compound & case & functional & remark & result \\
\hline
gaseous LuI3 & name: lutetium triiodide & G0W0@ωB97X-D3(BJ)//ωB97X-D3(BJ) & not checked against measurements & binding energy of occupied level 1 (counted from the highest, with levels of like energy grouped) 9.7 eV; binding energy of occupied level 2 (counted from the highest, with levels of like energy grouped) 10.3 eV; binding energy of occupied level 3 (counted from the highest, with levels of like energy grouped) 10.8 eV; binding energy of occupied level 4 (counted from the highest, with levels of like energy grouped) 11.8 eV; binding energy of occupied level 5 (counted from the highest, with levels of like energy grouped) 17.5 eV; binding energy of occupied level 6 (counted from the highest, with levels of like energy grouped) 20.8 eV \\
gaseous PtF(acac) & name: (acetylacetonato)fluoroplatinum & G0W0@ωB97X-D3(BJ)//ωB97X-D3(BJ) & not checked against measurements & binding energy of occupied level 1 (counted from the highest, with levels of like energy grouped) 8.7 eV; binding energy of occupied level 2 (counted from the highest, with levels of like energy grouped) 9.2 eV; binding energy of occupied level 3 (counted from the highest, with levels of like energy grouped) 9.5 eV; binding energy of occupied level 4 (counted from the highest, with levels of like energy grouped) 9.6 eV; binding energy of occupied level 5 (counted from the highest, with levels of like energy grouped) 10.2 eV; binding energy of occupied level 6 (counted from the highest, with levels of like energy grouped) 11.4 eV \\
gaseous Co(acac)(C4H6) & name: (acetylacetonato)(butadiene)cobalt & G0W0@ωB97X-D3(BJ)//ωB97X-D3(BJ) & not checked against measurements; spin-contaminated & binding energy of occupied level 1 (counted from the highest, with levels of like energy grouped) 7.2 eV; binding energy of occupied level 2 (counted from the highest, with levels of like energy grouped) 7.7 eV; binding energy of occupied level 3 (counted from the highest, with levels of like energy grouped) 7.9 eV; binding energy of occupied level 4 (counted from the highest, with levels of like energy grouped) 8.3 eV; binding energy of occupied level 5 (counted from the highest, with levels of like energy grouped) 8.5 eV; binding energy of occupied level 6 (counted from the highest, with levels of like energy grouped) 8.8 eV \\
gaseous Rh(CO)(NH3) & name: ammine(carbonyl)rhodium & G0W0@ωB97X-D3(BJ)//ωB97X-D3(BJ) & not checked against measurements & binding energy of occupied level 1 (counted from the highest, with levels of like energy grouped) 6.6 eV; binding energy of occupied level 2 (counted from the highest, with levels of like energy grouped) 7.3 eV; binding energy of occupied level 3 (counted from the highest, with levels of like energy grouped) 8.1 eV; binding energy of occupied level 4 (counted from the highest, with levels of like energy grouped) 8.4 eV; binding energy of occupied level 5 (counted from the highest, with levels of like energy grouped) 8.7 eV; binding energy of occupied level 6 (counted from the highest, with levels of like energy grouped) 9.1 eV \\
gaseous TiF2Cl & name: chlorodifluorotitanium & G0W0@ωB97X-D3(BJ)//ωB97X-D3(BJ) & not checked against measurements & binding energy of occupied level 1 (counted from the highest, with levels of like energy grouped) 9.8 eV; binding energy of occupied level 2 (counted from the highest, with levels of like energy grouped) 12.4 eV; binding energy of occupied level 3 (counted from the highest, with levels of like energy grouped) 13.3 eV; binding energy of occupied level 4 (counted from the highest, with levels of like energy grouped) 13.4 eV; binding energy of occupied level 5 (counted from the highest, with levels of like energy grouped) 15.3 eV; binding energy of occupied level 6 (counted from the highest, with levels of like energy grouped) 15.7 eV \\
gaseous RuOCl4 & name: tetrachlorooxoruthenium & G0W0@ωB97X-D3(BJ)//ωB97X-D3(BJ) & not checked against measurements & binding energy of occupied level 1 (counted from the highest, with levels of like energy grouped) 10.9 eV; binding energy of occupied level 2 (counted from the highest, with levels of like energy grouped) 11.1 eV; binding energy of occupied level 3 (counted from the highest, with levels of like energy grouped) 11.6 eV; binding energy of occupied level 4 (counted from the highest, with levels of like energy grouped) 11.7 eV; binding energy of occupied level 5 (counted from the highest, with levels of like energy grouped) 12.2 eV; binding energy of occupied level 6 (counted from the highest, with levels of like energy grouped) 13.1 eV \\
gaseous PMe2(NEtMe) & name: (ethylmethylamino)dimethylphosphine & G0W0@ωB97X-D3(BJ)//ωB97X-D3(BJ) & - & binding energy of occupied level 1 (counted from the highest, with levels of like energy grouped) 8.5 eV; binding energy of occupied level 2 (counted from the highest, with levels of like energy grouped) 8.5 eV; binding energy of occupied level 3 (counted from the highest, with levels of like energy grouped) 11.8 eV; binding energy of occupied level 4 (counted from the highest, with levels of like energy grouped) 12.0 eV; binding energy of occupied level 5 (counted from the highest, with levels of like energy grouped) 12.5 eV; binding energy of occupied level 6 (counted from the highest, with levels of like energy grouped) 13.2 eV \\
gaseous Mo(CO)5(py) & name: pentacarbonyl(pyridine)molybdenum & G0W0@ωB97X-D3(BJ)//ωB97X-D3(BJ) & not checked against measurements & binding energy of occupied level 1 (counted from the highest, with levels of like energy grouped) 7.3 eV; binding energy of occupied level 2 (counted from the highest, with levels of like energy grouped) 7.7 eV; binding energy of occupied level 3 (counted from the highest, with levels of like energy grouped) 10.5 eV; binding energy of occupied level 4 (counted from the highest, with levels of like energy grouped) 11.4 eV; binding energy of occupied level 5 (counted from the highest, with levels of like energy grouped) 11.7 eV; binding energy of occupied level 6 (counted from the highest, with levels of like energy grouped) 13.2 eV \\
gaseous InCl2(SMe) & name: dichloro(methanethiolato)indium & G0W0@ωB97X-D3(BJ)//ωB97X-D3(BJ) & - & binding energy of occupied level 1 (counted from the highest, with levels of like energy grouped) 9.9 eV \\
gaseous ZnI2 & name: zinc diiodide & G0W0@ωB97X-D3(BJ)//ωB97X-D3(BJ) & - & binding energy of occupied level 1 (counted from the highest, with levels of like energy grouped) 10.0 eV \\
gaseous Si5H12 & name: neopentasilane & G0W0@ωB97X-D3(BJ)//ωB97X-D3(BJ) & - & binding energy of occupied level 1 (counted from the highest, with levels of like energy grouped) 10.1 eV; binding energy of occupied level 2 (counted from the highest, with levels of like energy grouped) 12.5 eV; binding energy of occupied level 3 (counted from the highest, with levels of like energy grouped) 13.0 eV; binding energy of occupied level 4 (counted from the highest, with levels of like energy grouped) 15.0 eV; binding energy of occupied level 5 (counted from the highest, with levels of like energy grouped) 17.9 eV; binding energy of occupied level 6 (counted from the highest, with levels of like energy grouped) 19.1 eV \\
gaseous Cr(CO)4(NH3) & name: amminetetracarbonylchromium & G0W0@ωB97X-D3(BJ)//ωB97X-D3(BJ) & not checked against measurements & binding energy of occupied level 1 (counted from the highest, with levels of like energy grouped) 7.2 eV; binding energy of occupied level 2 (counted from the highest, with levels of like energy grouped) 7.4 eV; binding energy of occupied level 3 (counted from the highest, with levels of like energy grouped) 13.3 eV; binding energy of occupied level 4 (counted from the highest, with levels of like energy grouped) 13.4 eV; binding energy of occupied level 5 (counted from the highest, with levels of like energy grouped) 13.6 eV; binding energy of occupied level 6 (counted from the highest, with levels of like energy grouped) 14.4 eV \\
gaseous SiH2(OSiH3) & name: dihydrido(siloxo)silicon & G0W0@ωB97X-D3(BJ)//ωB97X-D3(BJ) & not checked against measurements & binding energy of occupied level 1 (counted from the highest, with levels of like energy grouped) 8.6 eV; binding energy of occupied level 2 (counted from the highest, with levels of like energy grouped) 11.8 eV; binding energy of occupied level 3 (counted from the highest, with levels of like energy grouped) 12.1 eV; binding energy of occupied level 4 (counted from the highest, with levels of like energy grouped) 12.3 eV; binding energy of occupied level 5 (counted from the highest, with levels of like energy grouped) 12.8 eV; binding energy of occupied level 6 (counted from the highest, with levels of like energy grouped) 14.1 eV \\
gaseous Ni(vtms)(CO)3 & name: tricarbonyl(vinyltrimethylsilane)nickel & G0W0@ωB97X-D3(BJ)//ωB97X-D3(BJ) & not checked against measurements & binding energy of occupied level 1 (counted from the highest, with levels of like energy grouped) 7.8 eV; binding energy of occupied level 2 (counted from the highest, with levels of like energy grouped) 8.1 eV; binding energy of occupied level 3 (counted from the highest, with levels of like energy grouped) 8.9 eV; binding energy of occupied level 4 (counted from the highest, with levels of like energy grouped) 10.6 eV; binding energy of occupied level 5 (counted from the highest, with levels of like energy grouped) 11.0 eV; binding energy of occupied level 6 (counted from the highest, with levels of like energy grouped) 11.0 eV \\
gaseous Mo(allyl)2 & name: bis(allyl)molybdenum & G0W0@ωB97X-D3(BJ)//ωB97X-D3(BJ) & not checked against measurements; a ground state's spin is unsure & binding energy of occupied level 1 (counted from the highest, with levels of like energy grouped) 6.6 eV; binding energy of occupied level 2 (counted from the highest, with levels of like energy grouped) 7.0 eV; binding energy of occupied level 3 (counted from the highest, with levels of like energy grouped) 7.0 eV; binding energy of occupied level 4 (counted from the highest, with levels of like energy grouped) 7.3 eV; binding energy of occupied level 5 (counted from the highest, with levels of like energy grouped) 8.7 eV; binding energy of occupied level 6 (counted from the highest, with levels of like energy grouped) 8.9 eV \\
gaseous CHClBrI & name: bromochloroiodomethane & G0W0@ωB97X-D3(BJ)//ωB97X-D3(BJ) & - & binding energy of occupied level 1 (counted from the highest, with levels of like energy grouped) 9.9 eV; binding energy of occupied level 2 (counted from the highest, with levels of like energy grouped) 10.2 eV; binding energy of occupied level 3 (counted from the highest, with levels of like energy grouped) 11.0 eV; binding energy of occupied level 4 (counted from the highest, with levels of like energy grouped) 11.9 eV; binding energy of occupied level 5 (counted from the highest, with levels of like energy grouped) 12.1 eV; binding energy of occupied level 6 (counted from the highest, with levels of like energy grouped) 14.6 eV \\
gaseous ZrEtCl & name: chloro(ethyl)zirconium & G0W0@ωB97X-D3(BJ)//ωB97X-D3(BJ) & not checked against measurements; a ground state's spin is unsure & binding energy of occupied level 1 (counted from the highest, with levels of like energy grouped) 6.5 eV; binding energy of occupied level 2 (counted from the highest, with levels of like energy grouped) 6.8 eV; binding energy of occupied level 3 (counted from the highest, with levels of like energy grouped) 9.1 eV; binding energy of occupied level 4 (counted from the highest, with levels of like energy grouped) 11.3 eV; binding energy of occupied level 5 (counted from the highest, with levels of like energy grouped) 12.0 eV; binding energy of occupied level 6 (counted from the highest, with levels of like energy grouped) 13.0 eV \\
gaseous SiF(NMe2) & name: (dimethylamido)fluorosilicon & G0W0@ωB97X-D3(BJ)//ωB97X-D3(BJ) & - & binding energy of occupied level 1 (counted from the highest, with levels of like energy grouped) 9.5 eV; binding energy of occupied level 2 (counted from the highest, with levels of like energy grouped) 9.7 eV; binding energy of occupied level 3 (counted from the highest, with levels of like energy grouped) 13.6 eV; binding energy of occupied level 4 (counted from the highest, with levels of like energy grouped) 14.4 eV; binding energy of occupied level 5 (counted from the highest, with levels of like energy grouped) 14.8 eV; binding energy of occupied level 6 (counted from the highest, with levels of like energy grouped) 15.2 eV \\
gaseous Al(acac)3 & name: tris(acetylacetonato)aluminium & G0W0@ωB97X-D3(BJ)//ωB97X-D3(BJ) & - & binding energy of occupied level 1 (counted from the highest, with levels of like energy grouped) 8.4 eV \\
gaseous CH2C≡CH & name: propargyl radical & G0W0@ωB97X-D3(BJ)//ωB97X-D3(BJ) & not checked against measurements & binding energy of occupied level 1 (counted from the highest, with levels of like energy grouped) 8.7 eV; binding energy of occupied level 2 (counted from the highest, with levels of like energy grouped) 10.8 eV; binding energy of occupied level 3 (counted from the highest, with levels of like energy grouped) 11.4 eV; binding energy of occupied level 4 (counted from the highest, with levels of like energy grouped) 12.4 eV; binding energy of occupied level 5 (counted from the highest, with levels of like energy grouped) 15.8 eV; binding energy of occupied level 6 (counted from the highest, with levels of like energy grouped) 16.3 eV \\
gaseous [CuCl]2 & name: copper monochloride dimer & G0W0@ωB97X-D3(BJ)//ωB97X-D3(BJ) & not checked against measurements & binding energy of occupied level 1 (counted from the highest, with levels of like energy grouped) 9.2 eV; binding energy of occupied level 2 (counted from the highest, with levels of like energy grouped) 9.2 eV; binding energy of occupied level 3 (counted from the highest, with levels of like energy grouped) 9.8 eV; binding energy of occupied level 4 (counted from the highest, with levels of like energy grouped) 10.2 eV; binding energy of occupied level 5 (counted from the highest, with levels of like energy grouped) 10.4 eV; binding energy of occupied level 6 (counted from the highest, with levels of like energy grouped) 10.4 eV \\
gaseous TeH(NCO) & name: hydrido(isocyanato)tellurium & G0W0@ωB97X-D3(BJ)//ωB97X-D3(BJ) & - & binding energy of occupied level 1 (counted from the highest, with levels of like energy grouped) 8.7 eV \\
gaseous Y(OAc)3 & name: tris(acetato)yttrium & G0W0@ωB97X-D3(BJ)//ωB97X-D3(BJ) & not checked against measurements & binding energy of occupied level 1 (counted from the highest, with levels of like energy grouped) 11.0 eV; binding energy of occupied level 2 (counted from the highest, with levels of like energy grouped) 11.3 eV; binding energy of occupied level 3 (counted from the highest, with levels of like energy grouped) 11.5 eV; binding energy of occupied level 4 (counted from the highest, with levels of like energy grouped) 12.0 eV; binding energy of occupied level 5 (counted from the highest, with levels of like energy grouped) 14.0 eV; binding energy of occupied level 6 (counted from the highest, with levels of like energy grouped) 14.6 eV \\
gaseous Co(C2H4) & name: (ethylene)cobalt & G0W0@ωB97X-D3(BJ)//ωB97X-D3(BJ) & not checked against measurements; a ground state's spin is unsure; spin-contaminated & binding energy of occupied level 1 (counted from the highest, with levels of like energy grouped) 5.9 eV; binding energy of occupied level 2 (counted from the highest, with levels of like energy grouped) 7.6 eV; binding energy of occupied level 3 (counted from the highest, with levels of like energy grouped) 7.8 eV; binding energy of occupied level 4 (counted from the highest, with levels of like energy grouped) 7.8 eV; binding energy of occupied level 5 (counted from the highest, with levels of like energy grouped) 8.8 eV; binding energy of occupied level 6 (counted from the highest, with levels of like energy grouped) 8.9 eV \\